the zinc gallate (110)/SrP(10-10) interface was studied in r2SCAN+rVV10, where its interfacial work of separation equals 1.97 J m⁻², its shortest nearest-neighbor distance across the interface equals 2.33 angstrom and its potential step due to the interface dipole equals 1.87 eV. Pm-3m TbHg(110) on Fm-3m BaF2(111), fit 2 was studied in r2SCAN+rVV10, where its shortest nearest-neighbor distance across the interface equals 2.15 angstrom and its potential step due to the interface dipole equals 1.49 eV. TlW on top of hafnium oxide was studied in r2SCAN with HSE06 band edges (remark: a learned potential made the glass; doubtful), where its Schottky barrier to the valence band equals 3.82 eV. a dimolybdenum nitride (001) contact to zinc gallate (100) was studied in r2SCAN+rVV10 with HSE06 band edges (remark: this method failed a lab check: a barrier's change between two metals on one substrate), where its Schottky barrier to the conduction band equals 0.911 eV and its Schottky barrier to the valence band equals 3.51 eV. Within r2SCAN+rVV10 with HSE06 band edges, a RbLaO2(0001)/hexagonal boron nitride (0001) junction is found to have a ΔE_v (RbLaO2 relative to BN) of 4.14 eV and a ΔE_c (RbLaO2 relative to BN) of 3.37 eV. Within DFT-r2SCAN, Mo13W3 in Amm2, no. 38 is found to have a modulus of rigidity of 135 GPa and an E-modulus of 350 GPa. a copper monotelluride (001) contact to rhombohedral alumina(0001) was studied in r2SCAN+rVV10 with HSE06 band edges (remark: this method failed a lab check: a barrier's change between two metals on one substrate), where its Schottky barrier to the conduction band equals 6.26 eV and its Schottky barrier to the valence band equals 1.94 eV. the tin dioxide (100)/AlInP2(112) [zincblende (110)] interface was studied in r2SCAN+rVV10, where its interfacial work of separation equals 1.43 J m⁻², its shortest nearest-neighbor distance across the interface equals 1.68 angstrom and its potential step due to the interface dipole equals 0.437 eV. the beryllium aluminate (101)/zinc silicon nitride (010) interface was studied in r2SCAN+rVV10, where its interfacial work of separation equals 2.10 J m⁻², its shortest nearest-neighbor distance across the interface equals 1.66 angstrom and its potential step due to the interface dipole equals -0.941 eV. Within r2SCAN+rVV10, CuAu(101) on SrMoO4(001) (scheelite structure) (remark: this method failed a lab check: a work of adhesion's change between two substrates) is found to have an interfacial work of separation of 0.540 J m⁻², a metal–substrate work of adhesion W_a (not exceeding 2σ_metal) of 0.536 J m⁻² and a wetting angle θ of 128 °. Within r2SCAN+rVV10 with HSE06 band edges, R-3m Bi2Te2S(0001) on Pnma GeS(100) is found to have a ΔE_v (Bi2Te2S relative to GeS) of -0.223 eV and a ΔE_c (Bi2Te2S relative to GeS) of -1.68 eV. N9ScTi9 in P-1, no. 2 was studied in DFT-r2SCAN (remark: the crystal is unstable), where its −ΔE_rxn with solid Ni equals 0.41 eV per Ni atom. a vertical magnesium iodide/phosphorene heterostructure of monolayers was studied in HSE06 with r2SCAN's spin-orbit shift, where its calculated bandgap of phosphorene equals 1.55 eV and its calculated bandgap of MgI2 equals 4.25 eV. Within r2SCAN+rVV10, the silver hexafluorotantalate (001)/tin dioxide (100) interface is found to have an interfacial work of separation of 0.494 J m⁻², a shortest nearest-neighbor distance across the interface of 2.32 angstrom and a potential step due to the interface dipole of -0.0477 eV. Within r2SCAN+rVV10, Fm-3m KH(110) on Pnma YScO3(001) is found to have an interfacial work of separation of 1.06 J m⁻², a shortest nearest-neighbor distance across the interface of 2.25 angstrom and a potential step due to the interface dipole of -1.90 eV. Within DFT-r2SCAN, Ba3La4O9 in R3 is found to have a formation enthalpy of -3.3 eV per atom.